Sb2TeSe2 (space group C2/m, #12) by HSE06 hybrid DFT → calculated smallest valence-to-conduction band separation at the same k-point 0.81 eV